First-principles data

With LC-ωPBE-D3(BJ)/SMD//B3LYP-D4, we obtain for the HF-assisted hydrolysis of the Si–Cl bond in Si(OH)<sub>3</sub>-Cl in aqueous solution (1 M etchant, +3 explicit H2O, direct reaction, no adduct formed) (remark: this method missed its lab check; the change with temperature is unreliable) a per-bond log10 TST rate (rate in s⁻¹) for 1 M etchant at T = 80 °C of 3.0.
Calculations on Si-N bond breaking in silicon oxynitride (modeled by the cluster Si(NHSiH<sub>3</sub>)(OSiH<sub>3</sub>)(OH)-NHSiH<sub>3</sub>) by H2O with assistance from H<sub>3</sub>PO<sub>4</sub> in aqueous solution (associative attack at 1 molar etchant, with 3 more water molecules included explicitly) with PBE0-D3(BJ)/SMD//B3LYP-D4 (remark: this method missed its lab check; the change with temperature is unreliable; ωB97M-V's Si-N barriers are far below those from measured etch rates) yield a per-bond log10 TST rate (rate in s⁻¹) for 1 M etchant at T = 80 °C of 3.4 and a per-bond log10 TST rate (rate in s⁻¹) for 1 M etchant at T = 160 °C of 3.1.
With r2SCAN-D4/SMD//B3LYP-D4, we obtain for the aqueous cleavage of the B-N bond of B(OH)2-NHBH2 (a cluster model of boron nitride) by F⁻ (3 further explicit waters, etchant at 1 mol/L, associative path) (remark: this method missed its lab check; the change with temperature is unreliable) a per-bond log10 TST rate (rate in s⁻¹) for 1 M etchant at T = 80 °C of -3.9.
With r2SCAN-D4/SMD//B3LYP-D4, we obtain for the aqueous cleavage of the Zr-O bond of Zr(OH)3-OZr(OH)3 (a cluster model of ZrO2) by NH2OH (by its O) (3 further explicit waters, etchant at 1 mol/L, direct path with no adduct) (remark: this method missed its lab check; the change with temperature is unreliable; the metal has fewer neighbors than in many solids, so may react far more easily than its film; the metal may hold too few waters; ωB97M-V's barriers on metals are below measured ones; forms with a further bridge, which can be much lower, were left out) a per-bond log10 TST rate (rate in s⁻¹) for 1 M etchant at T = 80 °C of 5.9.